First-principles data

Q: What does r2SCAN+rVV10 give for RbSH·H2O [Cmc21]?
A: The hole mass along the a-axis is 2.3 m_0, the m<sub>h</sub>* along c is 3.2 m_0 and the m<sub>h</sub>* (∥ b) is 19 m_0.

Task: estimate the hybrid DFT (HSE06) result for triclinic lithium titanium vanadium oxide LiTiV<sub>2</sub>O<sub>6</sub> [P1].
Answer: calculated min. direct gap 2.27 eV

Q: What does r2SCAN+rVV10 give for orthorhombic Ag<sub>3</sub>Te<sub>2</sub>S [Cmcm]?
A: The 4d-projected electron count per Ag site in the occupied bands is 9.8, the Ag 4d-band center vs. E<sub>F</sub> (occupied states) is -4.04 eV, the 5s-projected electron count per Te site in the occupied bands is 1.8, the Te 5s-band center vs. E<sub>F</sub> (occupied states) is -11.55 eV, the 5p-projected electron count per Te site in the occupied bands is 4.3 and the Te 5p-band center vs. E<sub>F</sub> (occupied states) is -3.05 eV.

Task: estimate the DFT (r2SCAN) result for monoclinic intermetallic La<sub>2</sub>PtZn [P2<sub>1</sub>/m].
Answer: intensity reflection coefficient at 450 nm 42 %, intensity reflection coefficient at 550 nm 53 %, intensity reflection coefficient at 633 nm 62 % and intensity reflection coefficient at 650 nm 63 %

Q: What does DFT (r2SCAN) give for orthorhombic intermetallic HfPtCu [Cmcm]?
A: The second-order elastic constant C<sub>11</sub> is 264 GPa, the second-order elastic constant C<sub>12</sub> is 147 GPa, the second-order elastic constant C<sub>13</sub> is 144 GPa, the second-order elastic constant C<sub>22</sub> is 253 GPa, the second-order elastic constant C<sub>23</sub> is 134 GPa and the second-order elastic constant C<sub>33</sub> is 288 GPa.

Q: What does DFT (r2SCAN) give for triclinic K<sub>8</sub>Cr<sub>4</sub>UO<sub>24</sub>N<sub>2</sub> [P-1]?
A: The average Bader volume of K is 19.4 Å3, the average Bader volume of Cr is 7.2 Å3, the average Bader volume of U is 14.9 Å3, the average Bader volume of N is 5.6 Å3 and the average Bader volume of O is 16.9 Å3.

Q: What does r2SCAN+rVV10 give for monoclinic C<sub>8</sub>H<sub>10</sub>N<sub>4</sub>Se<sub>2</sub> [C2/c]?
A: The ratio of bulk modulus to shear modulus is 1.81, the longitudinal sound velocity is 3.31 km s⁻¹, the transverse speed of sound is 1.87 km s⁻¹, the v<sub>m</sub> is 2.08 km s⁻¹, the Debye temperature θ<sub>D</sub> is 282 K and the κ<sub>L</sub>,min is 0.82 W m⁻¹ K⁻¹.

Task: estimate the DFT (r2SCAN) result for trigonal ordered Na<sub>0.5</sub>Li<sub>0.5</sub>TaS<sub>2</sub> [P-3m1].
Answer: calculated VBM–CBM gap 0.79 eV